Computed values

gas-phase reaction Al(CH3)Cl2 → AlCl + CH3Cl
functional: transition-state theory on ωB97M(2)//PBE0-D3(BJ) with Lindemann falloff
remark: the same calculation in ωB97M-V missed its lab check on main-group rates; the program warned about an electronic state
log10 of the rate constant in s⁻¹ (300 °C, in 100 Pa of N2): -26.1

inward diffusion of O at the Al/Sc-terminated Al3Sc(111) surface, the most weakly bound atom of an adsorbed layer of 10.3 O atoms/nm² (9 per cell), with the others left on the surface, from its most stable site on the surface to that up to 2.15 Å deep
functional: rev-vdW-DF2 + harmonic transition-state theory
remark: not checked against measurements; the layer reconstructs the surface, and other reconstructions may be lower
log10 of the rate constant in s⁻¹ (200 °C): -2.5
log10 of the rate constant in s⁻¹ (300 °C): 0.2
log10 of the rate constant in s⁻¹ (400 °C): 2.1

N penetration into Mo(110), N coverage 10.7 nm⁻² (6 per cell), least strongly bound atom, lowest-energy subsurface site at depth ≤ 2.15 Å → lowest-energy site at depth 2.15–4.3 Å, others stay on the surface
functional: RPBE + harmonic transition-state theory on rescaled rev-vdW-DF2 geometries and vibrations
remark: not checked against measurements
log10 of the rate constant in s⁻¹ (200 °C): -4.9
log10 of the rate constant in s⁻¹ (300 °C): -1.8
log10 of the rate constant in s⁻¹ (400 °C): 0.4

gas-phase reaction Al(acac)(CH3)2 → Al(CH3C(O)CHC(CH2)O)(CH3) + CH4, acac: acetylacetonate
functional: transition-state theory on CCSD(T)//PBE0-D3(BJ) with Lindemann falloff
remark: the same calculation in ωB97M-V missed its lab check on main-group rates
log10 of the rate constant in s⁻¹ (300 °C, in 100 Pa of N2): -8.1